Crystal & Space group & Method & Result \\
\hline
Sr2LaNpO6 & P21/c & r2SCAN meta-GGA & density of states effective mass for electrons 28 m_e; conduction band effective density of states N_c at 300 K 3.7e+21 cm^-3; energy distance to the next-lowest conduction band with the same spin orientation 0.00 eV; hole effective mass m_h* 26 m_e; hole density-of-states effective mass 12 m_e; effective density of states in the valence band at 300 K 1e+21 cm^-3 \\
Cs3SnGe2Cl9 & P-3m1 & r²SCAN+rVV10 & density of states effective mass for electrons 0.86 m_e; conduction band effective density of states N_c at 300 K 2e+19 cm^-3; energy offset of the second conduction band from the first 0.00 eV; hole effective mass m_h* 0.090 m_e; hole density-of-states effective mass 0.083 m_e; effective density of states in the valence band at 300 K 6e+17 cm^-3 \\